At the DFT-PBE level, tetragonal NaCoAs (P4/nmm) shows a calculated density of 4.87 g cm⁻³, an E$_{compound}$ − E$_{competing}$ phases of 12 meV atom⁻¹, an atomisation energy per atom of 3.35 eV/atom and a DOS(E$_{F}$) of 0.67 per eV per atom.

At the r2SCAN+U level, trigonal Rb$_{2}$WF$_{6}$ (P-3m1) shows a calculated VBM–CBM gap of 2.21 eV.

According to hybrid DFT (HSE06), LiF (Fm-3m) has a magnetic moment of 0.00 μ_B/atom.

According to hybrid DFT (HSE06), rhombohedral CaZn(CO$_{3}$)$_{2}$ (R32) has a calculated VBM–CBM gap of 5.92 eV.

According to DFT-PBE, NiAs-type ScTe (P6$_{3}$/mmc) has an atomic volume of 25.7 Å^3/atom.

According to DFT (r2SCAN), rhombohedral MgTeO$_{3}$·6H$_{2}$O (R3) has an electronic contribution to the dielectric constant from r2SCAN of 2.54.

According to hybrid DFT (HSE06), dolomite-type SrMg(CO$_{3}$)$_{2}$ has a calculated VBM–CBM gap of 7.10 eV.

According to DFT (r2SCAN), double perovskite Pr$_{2}$MgIrO$_{6}$ (remark: 4f moments left out; the magnetic order is undecided) has a site magnetic moment (max.) of 0.47 μB, a net magnetization of 0.09 T and an E(lowest non-FM order) − E(FM) of 0.0 meV per magnetic atom.

At the DFT (r2SCAN) level, orthorhombic Mn$_{2}$SbN$_{3}$ (Cmc2$_{1}$) shows a calculated VBM–CBM gap of 0.21 eV.

At the DFT (r2SCAN) level, BaYMn4P4 (P4/mmm) shows a magnetic moment of 0.00 μ_B/atom.

At the the learned potential PET-OMATPES, at its own relaxed structure and not DFT's level, tetragonal MnInBi (P4/nmm) shows a volume after relaxation with a machine learning potential of 25.96 Å^3/atom, a MLIP formation energy (MLIP-relaxed structures) of -0.010 eV/atom and a MLIP energy above competing phases (MLIP-relaxed structures) of 103 meV atom⁻¹.

According to r2SCAN+U, monoclinic Ca$_{2}$FeZrO$_{6}$ (P2$_{1}$/c) has a calculated density of 4.53 g cm⁻³ and a DOS(E$_{F}$) of 0.155 per eV per atom.

According to r2SCAN+rVV10, Mn2PO3N (Cm) has a formation energy per atom of -1.77 eV/atom.

At the r2SCAN+U+rVV10 level, VPO4·2H2O (P21/c) shows a formation energy per atom of -1.84 eV/atom.

According to r2SCAN+U, triclinic MnTcI$_{2}$Br$_{4}$ (P1) (remark: the magnetic order is undecided) has a site magnetic moment (max.) of 4.53 μB, a net magnetization of 0.00 T and an E(lowest non-FM order) − E(FM) of -12.3 meV per magnetic atom.

According to r2SCAN, of the electrons alone, monoclinic ScC$_{2}$O$_{4}$Br$_{3}$ (C2/m) has an optical refractive index of 1.702 and a double refraction of 0.107.